Calculated properties

| Crystal | Case | Functional | Remark | log10 of the first-order rate constant in s⁻¹ for barrier crossing from the adsorbed state at 300 °C | log10 of the first-order rate constant in s⁻¹ for barrier crossing from the adsorbed state at 400 °C |
|---|---|---|---|---|---|
| amorphous SiO2 with 4.1 OH per nm² | reaction O-SiH2Me* + H2O → O-SiHMe(OH)* + H2 (co-reactant's ligand exchange; following O-H* + SiH3Me → O-SiH2Me* + H2; the grafted Si is bonded to one O of the surface), 1.45 nm² cell | transition-state theory on r²SCAN+rVV10 | this method missed its lab check on barriers; one patch of a glass that a learned potential made | 1.3 | 2.6 |